| Crystal | Case | Method | Remark | Result |
|---|---|---|---|---|
| α-cristobalite SiO$_{2}$(101) with a single-silanol density of 4.9 nm⁻² | reaction O-H* + SiMe3(NHSiMe3) + H2O → O-SiMe3* + SiMe3(NH2) + H2O (first ligand exchange), 1.63 nm² cell | r2SCAN+rVV10 | - | E$_{HOMO}$ − E$_{vac}$ of the slab before the reaction step -8.31 eV; lowest unoccupied eigenvalue of the slab prior to the step (E$_{vac}$ = 0) -1.60 eV; top of the slab's occupied states referenced to vacuum after the step once any gaseous product has left -7.30 eV; position of the reacted slab's lowest empty electronic state relative to E$_{vac}$ after release of any product gas -1.37 eV |
| NH$_{2}$/NH-terminated β-Si$_{3}$N$_{4}$(10$\bar{1}$0) (4.5 NH$_{2}$/nm², 4.5 NH/nm²) | etch step (*N)SiF3 + HF(g) → *NH + SiF4(g) (HF breaking the last Si-N back bond, with a neighbouring group of the surface as the proton's relay; once the site has reacted with 2 HF; the site also has a dative bond to *NH2), 1.32 nm² cell | r2SCAN+rVV10 | - | E$_{HOMO}$ − E$_{vac}$ of the slab before reaction -4.98 eV; vacuum-referenced lowest unoccupied eigenvalue of the slab prior to the step -0.89 eV; top of the slab's occupied states relative to vacuum at the end of the step, with any evolved gas removed -4.80 eV; position of the slab's lowest empty electronic level after the step and loss of any gaseous product (vacuum level set to zero) -0.76 eV |
| F-Ge(100) surface (2×1, 1 F on each dimer atom) | etch step (*Ge)2(*GeF)GeF + H2O(g) + H2O(g) → (*Ge)2(*GeF)Ge(OH) + HF(g) + H2O(g) (H2O replacing F, with a second H2O as the proton's relay), 1.28 nm² cell | r2SCAN+rVV10 | its k-points omit Γ, so the gap may be too wide | E$_{HOMO}$ − E$_{vac}$ of the slab before reaction -7.30 eV; vacuum-referenced lowest unoccupied eigenvalue of the slab prior to the step -5.94 eV; top of the slab's occupied states relative to vacuum at the end of the step, with any evolved gas removed -6.91 eV; position of the slab's lowest empty electronic level after the step and loss of any gaseous product (vacuum level set to zero) -5.56 eV |
| otherwise passivated Si(001)-(2×1):H surface | reaction In(CH3)3(g) → In(CH3)2* + CH3* (dissociative adsorption) at the two atoms of one dimer (bare Si and bare Si), 2.36 nm² cell | r2SCAN+rVV10 | its k-points omit Γ, so the gap may be too wide | E$_{HOMO}$ − E$_{vac}$ of the slab before the reaction step -5.15 eV; lowest unoccupied eigenvalue of the slab prior to the step (E$_{vac}$ = 0) -3.98 eV |
| bare α-Al2O3(1-102) | etch step CH3Cl(g) → CH3 (on 1 O) + Cl (on 1 Al) (CH3Cl breaking its C-Cl bond), 1.22 nm² cell | r2SCAN+rVV10 | - | E$_{HOMO}$ − E$_{vac}$ of the slab before reaction -6.57 eV; vacuum-referenced lowest unoccupied eigenvalue of the slab prior to the step -1.81 eV; change in outward dipole moment per cell from the initial surface to the transition state -0.02 e Å |
| bare (110) surface of rutile SnO$_{2}$ | etch step SOCl2(g) → Cl (on 1 Sn) + SOCl (on 1 O and 1 Sn) (SOCl2 breaking its S-Cl bond), 1.29 nm² cell | r2SCAN+rVV10 | sensitive to the slab's thickness | E$_{HOMO}$ − E$_{vac}$ of the slab before reaction -7.83 eV; vacuum-referenced lowest unoccupied eigenvalue of the slab prior to the step -6.43 eV; out-of-plane dipole change per cell with the reaction products still adsorbed (relative to the surface before reaction, positive outwards) 0.04 e Å |
| amorphous Si$_{2}$N$_{2}$O surface with 1.7 NH$_{2}$/nm², 3.4 OH/nm² and 3.4 NH/nm² | etch step (*O)Si(OH)3 + H2O(g) → *OH + Si(OH)4(g) (H2O breaking the last Si-O back bond; once the site has reacted with 2 H2O), at the Si that starts bonded to O at 1.62, O at 1.62, O at 1.63 and O at 1.63 Å, whose 1.62 Å bond breaks, 1.18 nm² cell | r2SCAN+rVV10 | one patch of a glass that a learned potential made; one site of one small amorphous model; the surface is metastable, as it has a lower form | E$_{HOMO}$ − E$_{vac}$ of the slab before reaction -5.84 eV; vacuum-referenced lowest unoccupied eigenvalue of the slab prior to the step -1.36 eV |
| hydroxylated monoclinic ZrO$_{2}$(001) surface bearing 7.5 bridging OH per nm² | reaction O-H* + InMe3 → O-InMe2* + CH4 (first ligand exchange), 1.07 nm² cell | r2SCAN+rVV10 | - | top of the slab's occupied states referenced to vacuum after the step once any gaseous product has left -6.38 eV; position of the reacted slab's lowest empty electronic state relative to E$_{vac}$ after release of any product gas -2.47 eV; change in outward dipole moment per cell from the pre-reaction to the post-reaction surface (any gaseous product removed) 0.15 e Å |